Calculated properties

evGW0@r2SCAN gives SrMgO2 (P4/nmm) (fixed BaMgO2 cell) a calculated band gap of 4.73 eV.
HSEsol gives VRuAgZn (F-43m) a calculated band gap of 0.00 eV.
LDA gives Sr2CdSi (Amm2) (fixed Sr2InSi cell) a calculated band gap of 0.00 eV.
PBEsol0 gives InAlPSb (R3m) (+1.2% strain applied along the [1-100] axis) a calculated band gap of 0.71 eV.